We ran r2SCAN shifted to the HSE06 gap on OsRbF6 [R-3] and found that its refractive index at long wavelengths is 1.58, its electronic permittivity is 2.51, its refractive index at 589 nm is 1.60, its birefringence at long wavelengths is 0.017, its birefringence at 589 nm is 0.017 and its Abbe number is 41.